Simulation summary

| compound | symmetry | theory | result |
|---|---|---|---|
| Rb3Ce2SnS6 | C2/m | r2SCAN+rVV10 | relative change in magnetic moment per unit volumetric strain, (dM/M)/(dV/V) 0.27; hydrostatic bulk modulus 42.8 GPa |
| La8Sn5S | I-4 | DFT-r2SCAN | n(Sn 5p) per atom summed over filled states 3.0; barycentre of the filled part of the Sn 5p band referenced to the Fermi energy -1.60 eV; n(S 3p) per atom summed over filled states 4.6; barycentre of the filled part of the S 3p band referenced to the Fermi energy -4.31 eV |